DFT results

When 1T-PtS2 (P-3m1, no. 164) is calculated with GLLB-SC, the CBM effective mass is 0.32 m_e.
When C16F8I2 (P21/c, no. 14) is calculated with LDA, the CBM effective mass is 2.54 m_e.
When Mg8SSe7 (P3m1, no. 156) is calculated with LDA, the CBM effective mass is 0.19 m_e.
When Sr4ZnO5 (I4, no. 79) is calculated with AM05, the CBM effective mass is 0.35 m_e.
We ran HSE06 on LaLiF4 (P4/mmm, no. 123) and found that its CBM effective mass is 0.78 m_e.
When MgAl2SiO6 (P-3m1, no. 164) is calculated with rev-vdW-DF2, the CBM effective mass is 0.46 m_e.
We ran GLLB-SC on Ge2SSe (Pmc21, no. 26) (remark: doubtful) and found that its CBM effective mass is 0.36 m_e.
As measured, unstrained ZnTe (F-43m) has an electron mass of 0.12 m_e (average weighted mass). We ran r2SCAN on hexagonal ZnTe (P63mc, no. 186) (uniaxial ε_[11-20] = +2%, ε⊥ = 0) and found that its CBM effective mass is 0.11 m_e.
We ran PBEsol on BiSbOS2 (Cmc21, no. 36) and found that its CBM effective mass is 0.61 m_e.
We ran HSE06 on CaY2ZrO6 (R3, no. 146) (applied [0001]–[11-20] shear of +4.5%) and found that its CBM effective mass is 0.61 m_e.
When C2H6Hg (P21/c) is calculated with HSE06+D3(BJ), the CBM effective mass is 0.89 m_e.
When LiSn2Cl5 (P1, no. 1) is calculated with PBEsol, the CBM effective mass is 0.66 m_e.
We ran PBEsol on Li2CdTe2 (P21/m, no. 11) and found that its CBM effective mass is 0.34 m_e.
We ran HSE06 on Sr2Sc2O5 (P4/mmm, no. 123) and found that its CBM effective mass is 0.75 m_e.
We ran TASK on SrB2PtO6 (R-3, no. 148) (under biaxial strain of -3.6% in the (0001) plane, other dimensions fixed) and found that its CBM effective mass is 2.14 m_e.
When C14H4Se12 (P-1) (on the lattice of C14H4S12) is calculated with r²SCAN+D3(BJ), the CBM effective mass is 1.71 m_e.
We ran PBEsol on Ba2Si3O8 (P21, no. 4) (+0.75% (001) biaxial strain) and found that its CBM effective mass is 0.45 m_e.
When Nb2Co2SiGe (P-4m2, no. 115) is calculated with HSE06 (remark: doubtful), the CBM effective mass is 1.35 m_e.
We ran LDA on C6H6In2F2Se4 (P-1, no. 2) (1 GPa) and found that its CBM effective mass is 0.61 m_e.
We ran r2SCAN on Ag3SO4F (P-43m) (-3.6% biaxial strain in the (001) plane) and found that its CBM effective mass is 0.44 m_e.
When SnGeSSe (Pm) (+0.75% shear strain between [100] and [001]) is calculated with HLE16, the CBM effective mass is 0.36 m_e.
We ran r²SCAN+rVV10 on Ga2Se2S (R3m, no. 160) (remark: doubtful: the cells may differ in a second way, such as a distortion that only some of them made, so their differences needn't come from the stated change) and found that its CBM effective mass is 0.33 m_e.
We ran PBEsol on CaZn2O3 (Immm, no. 71) and found that its CBM effective mass is 0.28 m_e.
When Ca2AuO2Cl (R-3m, no. 166) (-2% (0001) biaxial strain) is calculated with r2SCAN, the CBM effective mass is 0.56 m_e.